Simulation summary

Within PBEsol, AuAg3In2 [P-6m2] (+3.6% biaxial strain in the (0001) plane, other dimensions held) is found to have a N(E) within ~0.2 eV of E_F of 0.237 states/eV per atom, a strain energy E_s of 32.87 meV atom⁻¹ and a mean in-plane stress (negative in compression) of 7.298 GPa. Cd5SeTe4 [I4/mmm, #139] was studied in PBEsol, where its N(E) within ~0.2 eV of E_F equals 0.387 states/eV per atom, its polycrystalline shear modulus in the Voigt-Reuss-Hill approximation equals 23.55 GPa, its isotropic Young's modulus in the Voigt–Reuss–Hill (VRH) scheme equals 62.18 GPa, its C11 equals 87.03 GPa, its C12 equals 53.25 GPa and its C13 equals 35.34 GPa.